DFT results

Formula, Symmetry, Case, Functional, Remark, Result
process InOBr(g) + e⁻ → InBr(g) + O⁺(g) + 2e⁻, -, -, ωB97M-V//ωB97X-D3(BJ), not checked against measurements, thermochemical onset at 0 K 15.91 eV
the gas-phase ion-pair formation e⁻ + TiCl4(PMe3) → TiCl4⁻ + PMe3⁺ + e⁻, -, -, r2SCAN-D4//ωB97X-D3(BJ), not checked against measurements, thermochemical onset at 0 K 5.90 eV
β-silicon nitride, P63/m, "Au interstitial defect (Au_{i}), Δμ_i = 0 for all elements, relative to the elemental phases", r2SCAN with HSE06 band edges, a lower state may be missing; not checked against measurements, energy of defect formation with the Fermi level at the gap centre 4.50 eV; q minimizing the formation energy E_f(q) at E_F = E_g/2 above the VBM 1 e
ordered Ge0.25Si0.75, P-4m2, "Ir substitutional on Si (Ir_{Si}), ordered alloy, Wyckoff position 1c coordinated by 4 Si atoms at 2.36 Å on average", r2SCAN with HSE06 band edges, a charge may not be stable; this method missed its lab check, lowest thermodynamically stable charge state -1 e
Al(CH3CH(CH2)CH3)F2 adsorbed on Al-terminated Al3Ti(110), -, -, rev-vdW-DF2, this method missed its lab check on binding energies, free energy of adsorption with harmonic vibrational contributions at 200 °C and 10 Pa -0.61 eV; free energy of adsorption with harmonic vibrational contributions at 300 °C and 10 Pa -0.32 eV; free energy of adsorption with harmonic vibrational contributions at 400 °C and 10 Pa -0.04 eV
"magnesium- and hafnium-codoped wurtzite GaN, with 8.33% and 8.33% of cation sites occupied, respectively", -, "zero pressure, one Ga40Mg4Hf4N48 SQS, single-domain state", r2SCAN+rVV10, not checked against measurements, second-order elastic constant C11 324 GPa; second-order elastic constant C12 136 GPa; second-order elastic constant C13 107 GPa; second-order elastic constant C33 323 GPa; second-order elastic constant C44 86 GPa
the reaction CH3C(O)CHCHCHCH* → CH2C(O)CHCHCHCH* + H* on Rh(111), -, -, r2SCAN+rVV10//rev-vdW-DF2, not checked against measurements; the slab's lower magnetic state isn't used, Δ_rE for separately adsorbed species -0.33 eV
dissociation of adsorbed ZnCl into adsorbed Zn and Cl on Ru(0001), -, -, rev-vdW-DF2, -, "d_TS(Zn-Cl), breaking bond 2.46 angstrom; magnitude of the imaginary frequency at the transition state in the rigid-slab approximation 24 1/cm; net charge on the adsorbate at the saddle point (Bader partitioning) -0.12 e; ZPE(TS) − ZPE(reactant state) -0.01 eV"
reaction O2* → 2 O* on Si-terminated MnP-type RhSi(011) (axes b < a < c), -, -, harmonic transition-state theory on rev-vdW-DF2, this method missed its lab check on barriers; it probably has a faster way to split, "log10 of the forward rate constant in s⁻¹ at 200 °C 13.0; log10 of the forward rate constant in s⁻¹ at 300 °C 13.0; log10 of the forward rate constant in s⁻¹ at 400 °C 13.0; lg(k_rev/s⁻¹) at 300 °C, site-normalised, unit coverages -7.5; log10 of the fraction of gas-phase collisions with the surface that lead to reaction at 300 °C 0.0"
R-stacked bilayer of trigonal prismatic WSe2 with the top-layer anions directly above the bottom-layer metal atoms, -, "biaxial strain of +1%, stacking sequence read from the bottom up, capital letters denote anions", HSE06 on r2SCAN+rVV10 geometries, not checked against measurements, calculated band gap E_g 1.68 eV
the gas-phase dissociation GaMe(O2CH)⁺ → Ga(O2CH)⁺ + CH3, -, -, ωB97M-V//ωB97X-D3(BJ), not checked against measurements, D(0 K) 3.70 eV
4H-SiC (P63mc) with Ga on 2.78% of the Si sites (1.3×10²¹ cm⁻³), -, "periodic array of neutral dopants, site beside 4 C (hexagonal), at the undoped r2SCAN lattice, site symmetry 3m, no spin-orbit coupling", LAK on r2SCAN geometries, "the same calculation in HSE06 missed its lab check; another form is close in energy, and other methods may prefer it", "rigid-band optical mass of the undoped host at the same hole density 1.06 m_e; ħω_p (unscreened, undoped host in the RBA, equal hole density) 1.32 eV"
amorphous SiO2 with a surface OH density of 4.1 nm⁻², -, "etch step (*O)2SiF2 + H2(g) → (*O)SiHF2 + *OH (H2 breaking the Si-O back bond; once the site has reacted with 1 HF), Si center, neighbors before reaction F (1.57 Å), F (1.58 Å), O (1.60 Å) and O (1.61 Å), scission of the 1.61 Å bond, 1.45 nm² cell", transition-state theory on HSE06-D3(BJ)//r2SCAN+rVV10 with a ωB97M-V cluster correction, "r2SCAN+rVV10 missed its lab check on barriers; one patch of a glass that a learned potential made; one site of one small amorphous model; the surface is metastable, as it has a lower form", "log₁₀[r(1 Torr, 25 °C)/s⁻¹] for reaction from the gas phase (r per free site) -38.2; log₁₀[r(1 Torr, 250 °C)/s⁻¹] for reaction from the gas phase (r per free site) -20.1; log₁₀[r(1 Torr, 600 °C)/s⁻¹] for reaction from the gas phase (r per free site) -10.5"
gaseous RhOF2⁻, -, "triplet, anion of: difluorooxorhodium", ωB97X-D3(BJ), -, ZPE 0.152 eV
C, Fd-3m, "Co on C's site, charge +1, no free-carrier scattering, 1e20 defects/cm³", PBEsol (partly with r2SCAN force constants) + T-matrix and Boltzmann transport, "the same calculation in r2SCAN missed its lab check on dopants that give free carriers; from a small supercell, whose images affect the defect strongly", mean phonon-defect scattering rate at 4 THz (mass perturbation only) 0.89 ns⁻¹; mean phonon-defect scattering rate at 6 THz (mass perturbation only) 6.9 ns⁻¹; mean phonon-defect scattering rate at 8 THz (mass perturbation only) 49 ns⁻¹; mean phonon-defect scattering rate at 12 THz (mass perturbation only) 310 ns⁻¹; mean phonon-defect scattering rate at 16 THz (mass perturbation only) 80 ns⁻¹; mean phonon-defect scattering rate at 24 THz (mass perturbation only) 77 ns⁻¹
Si(100)-(2×1) with one OH and one H on each dimer (OH all on the same side of the row) and adsorbed ZrCl4, -, "not dissociated, surface concentration 0.85E14 cm-2", r2SCAN+rVV10, -, closest bonding distance of adsorbate Zr to surface O 2.39 angstrom; largest adsorption-induced change in Zr-Cl bond length 0.079 angstrom
diamond-cubic germanium, Fd-3m, "N on a lattice site (N_{Ge}), at the measured lattice, charge -1, C3v symmetry, local vibrational mode: the only one, 2-fold degenerate", r2SCAN meta-GGA, may depend on the cell's size and k-points, isotopic shift in harmonic frequency on replacing the defect's ¹⁴N with ¹⁵N -17.4 1/cm
polar orthorhombic (Pca21) ZrO2 with N on 6.25% of the anion sites and compensating vacancies on 3.12% of the O sites, -, "stress-free, Zr32O58N4 cell, single domain, axis 1 the long one and 3 along the polarization as counted from fluorite", r2SCAN meta-GGA, not checked against measurements; the polar phase is strongly distorted; a more distorted form of the stress-free polar phase is lower, second-order elastic constant C11 343 GPa; second-order elastic constant C22 414 GPa; second-order elastic constant C33 409 GPa; second-order elastic constant C23 137 GPa; second-order elastic constant C13 104 GPa; second-order elastic constant C12 134 GPa
amorphous HfO2 with 6.7 OH per nm², -, "reaction O-[C4H12NSi]* + HfCp(OMe)3 → O-Hf(C5H5)(OMe)2* + [C4H12NSi]OMe (HfCp(OMe)3 = (cyclopentadienyl)trimethoxohafnium) at a full inhibitor layer of bis(dimethylamino)dimethylsilane (bound by SiMe2(NMe2)2 + H* → SiC4H12N* + C2H7N; 1.7 per nm²), 1.19 nm² cell", rev-vdW-DF2//r2SCAN+rVV10, not checked against measurements; one patch of a glass that a learned potential made, ΔE_r for forming the adsorbed products from the non-interacting reactants 0.19 eV; net reaction energy with reactants and products at infinite separation 0.19 eV
HfO2 on GaN(0001), -, N atom (bonded to 4 Ga at 1.92 to 1.96 Å; 1.6 Å into the GaN from the interface at the Ga face (0001) of GaN) in a stack, PBEsol ΔSCF on HSE06 geometries, atoms' shifts narrowly missed their lab check; one small model of the interface, "N 1s chemical shift from the average binding energy in the bulk-like region of the GaN 0.09 eV; N 1s core-level shift in the initial-state approximation, referenced to the mean line inside the GaN 0.06 eV; N 1s binding-energy shift due to final-state effects (reference: average line inside the GaN) 0.03 eV"
"amorphous WO3 with 4.1 OH per nm² (a model of tungsten's native oxide), carrying the product of O-H* + MoO2Cl2 → O-MoO2Cl* + HCl", -, "reaction MoO2Cl* + H2 → MoHO2* + HCl, 1.46 nm² supercell", HSE06-D3(BJ)//r2SCAN+rVV10, not checked against measurements; one patch of a glass that a learned potential made; the precursor's own reaction is doubtful, "ΔE_r for forming the adsorbed products from the non-interacting reactants 0.90 eV; net reaction energy with reactants and products at infinite separation 1.20 eV; overall reaction energy, separated reactants to separated products (annealed surface) 1.05 eV; energy of desorption of the volatile product 0.31 eV"
bare TiN(100), -, "inhibitor layer of butanethiol (bound by BuSH → C4H9S* + ½ H2), 1.78 nm² cell", optB88-vdW//r2SCAN+rVV10, r2SCAN+rVV10 missed its lab check on layers' densities and losses; its electronic state is in doubt, reaction energy per added molecule from 3.9 to 4.5 per nm² -1.64 eV; reaction energy per added molecule from 4.5 to 5 per nm² -1.45 eV; reaction energy per added molecule from 5 to 5.6 per nm² -1.04 eV; reaction energy per added molecule from 5.6 to 6.2 per nm² -0.32 eV
gas-phase dissociative ionization e⁻ + SiEtCl → SiEt⁺ + Cl + 2 e⁻, -, -, ωB97M-V//ωB97X-D3(BJ), not checked against measurements, thermochemical onset at 0 K 11.22 eV
LaPdP, P63/mmc, crystal structure from r2SCAN, PBEsol + Boltzmann transport with a constant relaxation time, the same calculation in r2SCAN missed its lab check on Hall coefficients for a constant mean free path; the mean Hall coefficient's sign depends on the scattering that is assumed; so anisotropic that a polycrystal's value can lie far from the mean, "normal Hall coefficient at 295 K (low field along a, negative for n-type conduction) 26.2 ×10⁻¹⁰ m³/C; low-field ordinary Hall coefficient R_H at 295 K for B ∥ c 29.5 ×10⁻¹⁰ m³/C; direction-averaged initial slope dρ_H/dB of the ordinary Hall resistivity at 295 K (negative if electron-like) 27.3 ×10⁻¹⁰ m³/C"